A neutral Pt vacancy in La2YPt2 [P4/mbm] (30-atom cell) was studied in SG4, where its density of states within about 0.4 eV of the Fermi level equals 1.027 states/eV per atom.
Within GGA-PBEsol, iron at the germanium position (Fe_Ge) in Zr4Co7Ge6 [Im-3m, No. 229] (1/12 substitution) is found to have a density of states within about 0.4 eV of the Fermi level of 0.561 states/eV per atom, a spin polarisation near the Fermi level of 2.30 %, a net spin moment of the cell of 3.095 μB and a largest spin moment on one atom of 2.188 μB.
A neutral indium-on-yttrium antisite (In_Y) in Y2Zn2In [P4/mbm, No. 127] (30 atoms per supercell) was studied in r²SCAN+SOC, where its density of states within about 0.4 eV of the Fermi level equals 0.619 states/eV per atom.
HfPd9Sn2 [P4/mmm, No. 123] was studied in HSE, where its density of states within about 0.4 eV of the Fermi level equals 0.166 states/eV per atom.